Computed values

r²SCAN + SOC gives InSn(BF₄)F₂ (space group #5) a valence-band spin-splitting energy of 0.00 meV and a conduction band spin-splitting energy of 37 meV.